Simulation summary

formula; symmetry; system; theory; remark; result
Mn2Co4AlSi; P4/mmm; -; r²SCAN; -; bulk elastic modulus 219 GPa
LaV₃O₆; C2/m; -; HSE; -; computed VBM–CBM gap 2.4 eV
Ba₂Bi₂OSe₄; P2₁/m; -; r²SCAN; -; magnetic moment 0.0 Bohr magnetons per atom
BaCoGaN₂; P2₁; -; r²SCAN; -; "max. atomic moment 1.55 Bohr magnetons; net magnetization 0.00 T; energy gain of the FM state over the most stable alternative spin configuration -26 meV per magnetic atom"
InRuO₃; Pnma; -; r²SCAN; -; volume per atom 11 Å3/atom
Sr₄O₃; C2/m; -; r²SCAN; the magnetic order is undecided; magnetic moment 0.0 Bohr magnetons per atom
Be₂GaAl₅Si₂N₁₀; P2₁; (102̄) slab; r²SCAN; -; surface formation energy 2.0 J/m²
LaCoGe; P4/nmm; double counting: fixed, kelvin: 600; PBEsol+DMFT at 600 K with a fixed double counting, paramagnetic; -; "energy gap from paramagnetic DMFT 0.0 eV; DMFT mass renormalization 2.10; Sommerfeld coefficient γ per formula unit from DMFT 20.3 mJ/(mol K²); largest dynamically screened local magnetic moment along a single axis in the paramagnetic phase (DMFT) 0.60 Bohr magnetons; largest equal-time local moment along one axis in DMFT 1.53 Bohr magnetons"
CoMoF7; P21; -; r2SCAN+U+rVV10; -; "max. atomic moment 2.65 Bohr magnetons; net magnetization 0.00 T; energy gain of the FM state over the most stable alternative spin configuration -1 meV per magnetic atom"
Fe₃ScO₆; C2/c; -; r2SCANh; -; formation energy from the elements -2.3 eV atom⁻¹
Sn4As2Se; P-3m1; -; r2SCAN+rVV10; -; volume per atom 25 Å3/atom
NaRuO3; Pnma; -; r²SCAN; -; "maximum altermagnetic spin splitting 0.20 eV; average altermagnetic spin splitting 0.032 eV; altermagnetic (AM) stabilisation energy ΔE = min(E_non-AM) − min(E_AM) 18.4 meV per magnetic atom"
Mn2CoGe; I-4m2; (100) surface; r²SCAN; -; work function 4.4 eV
Mg₄NiMn₃O₈; R3̄m; (101̄4) slab; r2SCAN+U; -; surface formation energy 2.2 J/m²
chalcopyrite BeCN₂; -; -; the RPA on formation and cohesion (on r2SCAN's orbitals); -; "compound formation energy from RPA total energies -0.45 eV atom⁻¹; RPA atomization energy per atom 5.41 eV atom⁻¹"
Rb₂AuSn; I4̄c2; -; r²SCAN; -; "mass density 5.26 g/cm³; formation energy ΔE_cp relative to the most competing phases 50 meV/atom; atomisation energy per atom 2.34 eV atom⁻¹"